Computed values

Al4GaInP2As4 [Cm, no. 8]
functional: PBEsol
static dielectric constant: 12.4

Al2MgSe4 [I-42m, no. 121], (001)-plane biaxial strain: +3%
functional: r2SCAN
static dielectric constant: 7.6

chalcopyrite CuBSe2 [I-42d, no. 122], -3% [110] uniaxial strain
functional: PBEsol
static dielectric constant: 10.9

K2HSI [P21/m, no. 11]
functional: r2SCAN
static dielectric constant: 5.8

HfZnO3 [R-3, no. 148]
functional: r2SCAN
static dielectric constant: 19.7

Rb3FrTeSe [I212121, no. 24]
functional: PBEsol
static dielectric constant: 6.6

Cd2MgBe3Se6 [C2, no. 5]
functional: r2SCAN
static dielectric constant: 8.9

MoNb2O8 [P1, no. 1]
functional: PBEsol
static dielectric constant: 25.9

alpha-quartz germanium oxide, shear strain of +2.25% between the [1-100] and [11-20] directions
functional: PBEsol
static dielectric constant: 6.4
measured: unstrained GeO2 (phase not stated): static permittivity 7.44 (in the basal plane, 298 K, infrared)

RbLi2VO4 [I-42m], on the lattice of KLi2VO4
functional: PBEsol
static dielectric constant: 8.3

Cs2SeCl4Br2 [I4/mmm]
functional: r2SCAN
static dielectric constant: 6.9

Ba6Se3TeS2 [C2/m, no. 12], (001)-plane biaxial strain: -3%
functional: r²SCAN+D4
static dielectric constant: 12.6

Al3P2As [I-4m2]
functional: PBEsol
static dielectric constant: 10.9

CaC2N2Se2 [C2/c]
functional: PBEsol
static dielectric constant: 8.6

Zn5MgS6 [Pmm2, no. 25]
functional: PBEsol
static dielectric constant: 8.6

CdMg5S5Se [P3m1]
functional: r2SCAN
static dielectric constant: 6.7

scheelite-type lutetium vanadate
functional: PBEsol
static dielectric constant: 16.9

Rb2H2Se [C2/c, no. 15]
functional: r2SCAN
static dielectric constant: 6.4

TeO2 (tellurium(IV) oxide) [C2, no. 5]
functional: r2SCAN
remark: doubtful: it relaxed to a cell whose proportions differ from the given one's by over 8%
static dielectric constant: 17.4
measured: TeO2 (P41212): static permittivity 23.44 (single crystal)

Mg2BaP2O8 [R-3, no. 148]
functional: r2SCAN
static dielectric constant: 8.8

NaGeCl3 [R3c, no. 161], +2.25% equibiaxial strain in (0001), other strain components zero
functional: GAM
static dielectric constant: 5.4

In4AlP5 [I-4]
functional: PBEsol
remark: doubtful
static dielectric constant: 13.2

BiBaO2I [I4mm, no. 107]
functional: PBEsol
static dielectric constant: 23.8

CsCaCl3 [P4/mbm]
functional: r2SCAN
static dielectric constant: 8.8